DFT results

Q: What does r2SCAN+rVV10 give for Cs2NaLaBr6 (I4/m, tetragonal)?
A: The min. optical phonon freq. is 20 1/cm and the highest phonon frequency is 212 1/cm.

Task: estimate the r2SCAN+rVV10 result for Ga2S3 (Pmmn).
Answer: min. optical phonon freq. 40 1/cm, highest zone-centre vibrational frequency including the LO shift 445 1/cm and total width of the hyperbolic bands 139 1/cm

Q: What does r2SCAN+rVV10 give for Cd(OCN)2 (P-3m1, trigonal)?
A: The min. optical phonon freq. is -36 1/cm and the highest zone-centre vibrational frequency including the LO shift is 2341 1/cm.

Task: estimate the r2SCAN+rVV10 result for UB2O6 (C2, monoclinic).
Answer: min. optical phonon freq. 75 1/cm, highest zone-centre vibrational frequency including the LO shift 1574 1/cm, total width of the hyperbolic bands 575 1/cm and lowest polar phonon frequency 136 1/cm

Q: What does r2SCAN+rVV10 give for RbTlSb2Te4 (C2)?
A: The min. optical phonon freq. is 11 1/cm and the highest zone-centre vibrational frequency including the LO shift is 170 1/cm.

Task: estimate the r2SCAN+rVV10 result for PrScCl6 (P-6, hexagonal).
Answer: min. optical phonon freq. 84 1/cm, lowest polar phonon frequency 84 1/cm and width of the negative-permittivity region between 30 and 330 cm⁻¹ 55 1/cm

Q: What does r2SCAN+rVV10 give for RbCaBr3 (Pnma, orthorhombic)?
A: The min. optical phonon freq. is 32 1/cm, the highest zone-centre vibrational frequency including the LO shift is 249 1/cm, the total width of the hyperbolic bands is 54 1/cm and the lowest polar phonon frequency is 44 1/cm.

Task: estimate the r2SCAN+rVV10 result for cubic CsSrCl3 (Pm-3m).
Answer: min. optical phonon freq. 21 1/cm and highest phonon frequency 290 1/cm

Q: What does r2SCAN+rVV10 give for In2S3 (Pbcn, orthorhombic)?
A: The min. optical phonon freq. is 60 1/cm and the highest zone-centre vibrational frequency including the LO shift is 366 1/cm.

Task: estimate the r2SCAN+rVV10 result for TlNbI6 (R-3, rhombohedral).
Answer: min. optical phonon freq. 22 1/cm and highest zone-centre vibrational frequency including the LO shift 204 1/cm

Q: What does r2SCAN+rVV10 give for NaZnP (P4/nmm, tetragonal)?
A: The min. optical phonon freq. is 118 1/cm, the highest zone-centre vibrational frequency including the LO shift is 326 1/cm and the vibrational frequency of sodium moving in phase with its own copies is 161 1/cm.

Task: estimate the r2SCAN+rVV10 result for LiYSe2 (R-3m, rhombohedral).
Answer: min. optical phonon freq. 131 1/cm, highest zone-centre vibrational frequency including the LO shift 320 1/cm and vibrational frequency of lithium moving in phase with its own copies 212 1/cm

Task: estimate the r2SCAN+rVV10 result for NaLiCl2 (P4/mmm).
Answer: min. optical phonon freq. 76 1/cm, lowest polar phonon frequency 76 1/cm and width of the negative-permittivity region between 30 and 330 cm⁻¹ 162 1/cm

Task: estimate the r2SCAN+rVV10 result for KCu4Se4 (Fm-3, cubic).
Answer: min. optical phonon freq. 32 1/cm, highest zone-centre vibrational wavenumber excluding the longitudinal-optical (LO) shift 273 1/cm and vibrational frequency of potassium moving in phase with its own copies 72 1/cm

Q: What does r2SCAN+D4 give for NbOCl2 (C2)?
A: The min. optical phonon freq. is 103 1/cm, the highest zone-centre vibrational frequency including the LO shift is 881 1/cm, the total width of the hyperbolic bands is 470 1/cm and the lowest polar phonon frequency is 103 1/cm.

Task: estimate the r2SCAN result for HgF (I4/mmm, tetragonal).
Answer: min. optical phonon freq. 43 1/cm and width of the negative-permittivity region between 30 and 330 cm⁻¹ 0 1/cm

Q: What does r2SCAN+rVV10 give for LiBeBr3 (C222_1, orthorhombic)?
A: The min. optical phonon freq. is 42 1/cm, the highest zone-centre vibrational frequency including the LO shift is 572 1/cm, the total width of the hyperbolic bands is 230 1/cm and the lowest polar phonon frequency is 302 1/cm.

Task: estimate the r2SCAN+rVV10 result for WS2 (P31m, trigonal).
Answer: min. optical phonon freq. -71 1/cm and highest zone-centre vibrational frequency including the LO shift 459 1/cm

Task: estimate the r2SCAN+rVV10 result for Pr2SiO4(CN2) (P-1).
Answer: min. optical phonon freq. 59 1/cm, highest zone-centre vibrational frequency including the LO shift 2133 1/cm, total width of the hyperbolic bands 519 1/cm and lowest polar phonon frequency 102 1/cm

Task: estimate the r2SCAN+rVV10 result for YCuOS (P4/nmm, tetragonal).
Answer: min. optical phonon freq. 58 1/cm, highest zone-centre vibrational frequency including the LO shift 606 1/cm and total width of the hyperbolic bands 305 1/cm

Q: What does r2SCAN give for ThNi5H (P3m1)?
A: The min. optical phonon freq. is 64 1/cm, the highest zone-centre vibrational wavenumber excluding the longitudinal-optical (LO) shift is 1412 1/cm and the vibrational frequency of hydrogen moving in phase with its own copies is 1327 1/cm.

Q: What does r2SCAN+rVV10 give for MoO3 (C2)?
A: The min. optical phonon freq. is -113 1/cm and the highest zone-centre vibrational frequency including the LO shift is 1017 1/cm.

Q: What does r2SCAN+rVV10 give for RbAgAu2Te2 (C2/m, monoclinic)?
A: The min. optical phonon freq. is 30 1/cm, the highest zone-centre vibrational frequency including the LO shift is 215 1/cm and the vibrational frequency of rubidium moving in phase with its own copies is 67 1/cm.

Task: estimate the r2SCAN+rVV10 result for Na4ZnP2 (R-3m).
Answer: min. optical phonon freq. 60 1/cm, highest zone-centre vibrational frequency including the LO shift 461 1/cm and vibrational frequency of sodium moving in phase with its own copies 157 1/cm